Calculated properties

r2SCAN+rVV10 predicts that HgC4N2H4Cl2 (space group C2/m) has a ΔEf of -0.18 eV/atom.
DFT (r2SCAN) predicts that U2SbO2 (space group I4/mmm) has a ΔEf of -2.53 eV/atom.
r2SCAN+U+rVV10 gives RbNa2VCl6 (space group R3) a ΔEf of -1.85 eV/atom.
DFT (r2SCAN) gives BeCuAsO4 (space group I-4, tetragonal) a ΔEf of -1.58 eV/atom.
DFT (r2SCAN) predicts that ZnNi3La2Ge4 (space group P-4m2, tetragonal) has a ΔEf of -0.69 eV/atom.
DFT (r2SCAN) predicts that Co4MgSc (space group F-43m, cubic) has a ΔEf of -0.16 eV/atom.
DFT (r2SCAN) gives Ti2Fe2Zn (space group Immm) a ΔEf of 0.00 eV/atom.
DFT (r2SCAN) gives TlSrF3 (space group R3c) a ΔEf of -3.21 eV/atom.
r2SCAN+U+rVV10 predicts that C6H20CuNiO16 (space group P-1, triclinic) has a ΔEf of -1.01 eV/atom.
DFT (r2SCAN) predicts that In6MgCa (space group P4/mmm, tetragonal) has a ΔEf of -0.23 eV/atom.
r2SCAN+rVV10 predicts that PtZn2Br8 (space group C2/m, monoclinic) has a ΔEf of -0.67 eV/atom.
DFT (r2SCAN) predicts that PdCa2F6 (space group P4_2/mnm, tetragonal) has a ΔEf of -3.23 eV/atom.
DFT (r2SCAN) predicts that Zn4Pd2Sr3 (space group C2/m, monoclinic) has a ΔEf of -0.43 eV/atom.
DFT (r2SCAN) predicts that Al11Ca3 (space group Immm, orthorhombic) has a ΔEf of -0.22 eV/atom.
r2SCAN+U+rVV10 gives CoMg2I6 (space group P-31m, trigonal) a ΔEf of -0.90 eV/atom.
DFT (r2SCAN) gives ordered Sr0.75Ca0.25CuO2 (space group Pmmm, orthorhombic) a ΔEf of -1.94 eV/atom.
DFT (r2SCAN) predicts that Ce2Ru3Ge5 (space group Ibam) has a ΔEf of -0.67 eV/atom.
DFT (r2SCAN) predicts that LaCoGa (space group Pnma) has a ΔEf of -0.37 eV/atom.
DFT (r2SCAN) predicts that Sn2La6CO (space group Fm-3m, cubic) has a ΔEf of -1.18 eV/atom.
r2SCAN+rVV10 gives PuRaCl6 (space group R-3, rhombohedral) a ΔEf of -2.41 eV/atom.
DFT (r2SCAN) predicts that Zn3Cu4Ir (space group Immm, orthorhombic) has a ΔEf of -0.14 eV/atom.
DFT (r2SCAN) predicts that ScB12C2 (space group Imma, orthorhombic) has a ΔEf of -0.26 eV/atom.
DFT (r2SCAN) gives EuNi2Sb2 (space group I4/mmm) a ΔEf of -0.59 eV/atom.
r2SCAN+U predicts that FeMn3O8 (space group P6_3mc, hexagonal) has a ΔEf of -1.64 eV/atom.